1. CHLiO2 in C2/c: r2SCAN+rVV10 density of states effective mass for electrons 4.0 m0, CB effective density of states at 300 K 2e+20 cm⁻³, CB1–CB2 separation 0.00 eV, valence-band hole effective mass 24 m0, DOS effective mass m*_DOS (holes) 14 m0, effective density of states in the valence band at 300 K 1.3e+21 cm⁻³
2. Br2IU in Cmcm: r2SCAN+rVV10 opposite-spin valence band edge below the VBM 1.85 eV, opposite-spin conduction band edge above the CBM 0.61 eV